Crystal; Space group; Functional; Surface formation energy [J m⁻²]
yttrium tetraboride (111); P4/mbm; r²SCAN; 2.09